First-principles data

* Rb4CuCd3F12 [I4/mmm]: r²SCAN shifted to the HSE06 gap index of refraction at 589 nm for light polarized perpendicular to the c-axis 1.48, real part of the refractive index for E ∥ c at 589 nm 1.49
* wurtzite zinc telluride: r²SCAN+rVV10 shifted to the HSE06 gap index of refraction at 589 nm for light polarized perpendicular to the c-axis 2.95, real part of the refractive index for E ∥ c at 589 nm 2.98; vs lab value: ZnTe (cubic, point group -43m, F-43m): refractive index 3.01 (single crystal, at 616 nm); ZnTe (zincblende, F-43m): refractive index 3.06 (single crystal, at 589 nm, 298 K)
* orthorhombic PtSnTe [Pca2₁]: r²SCAN shifted to the HSE06 gap + spin-orbit coupling refractive index n along [100] at λ = 589 nm 5.38, refractive index at 589 nm for light polarized along b 5.56, real part of the refractive index for E ∥ c at 589 nm 5.29
* triclinic Sr₆Ta₂O₁₁ [P1]: r²SCAN shifted to the HSE06 gap n(589 nm) at 49° from the a axis 1.91, refractive index at 589 nm for light polarized at 19° to b 1.92, refractive index at 589 nm nearly normal to the ab plane 1.93
* Na2Cr2PuS6 [C2/m]: r²SCAN shifted to the HSE06 gap refractive index n for 589 nm light polarised normal to (001) 2.39, refractive index n along [100] at λ = 589 nm 2.95, refractive index at 589 nm for light polarized along b 2.98
* orthorhombic RbPb₂LaCl₈ [Pmmm]: r²SCAN shifted to the HSE06 gap + spin-orbit coupling refractive index n along [100] at λ = 589 nm 2.01, refractive index at 589 nm for light polarized along b 2.02, real part of the refractive index for E ∥ c at 589 nm 2.02
* monoclinic KNa₂TlI₄ [P2/m]: r²SCAN shifted to the HSE06 gap + spin-orbit coupling refractive index n along [100] at λ = 589 nm 2.06, refractive index at 589 nm for light polarized along b 2.06, refractive index n for 589 nm light polarised normal to (001) 2.11
* monoclinic Y₂NiB₄O₁₀ [P2₁/c]: r²SCAN+U shifted to the HSE06 gap refractive index at 589 nm for light polarized along b 1.82, RI at 589 nm (40° from the c axis) 1.83, n(589 nm) at 41° from the a axis 1.86
* Rb2GdYS4 [P-3m1]: r²SCAN+rVV10 shifted to the HSE06 gap index of refraction at 589 nm for light polarized perpendicular to the c-axis 2.29, real part of the refractive index for E ∥ c at 589 nm 2.19
* triclinic C₈H₈N₆O₃ [P1̄]: r²SCAN+rVV10 shifted to the HSE06 gap refractive index at 589 nm for light polarized at 26° to b 1.51, n(589 nm) at 37° from the a axis 1.93, refractive index at 589 nm nearly normal to the ab plane 2.27
* monoclinic CsCrP₂Se₇ [C2]: r²SCAN+rVV10 shifted to the HSE06 gap refractive index n for 589 nm light polarised normal to (001) 2.52, refractive index at 589 nm for light polarized along b 2.84, refractive index n along [100] at λ = 589 nm 2.94
* rhombohedral Cs₄CaBr₆ [R3̄c]: r²SCAN+rVV10 shifted to the HSE06 gap index of refraction at 589 nm for light polarized perpendicular to the c-axis 1.70, real part of the refractive index for E ∥ c at 589 nm 1.71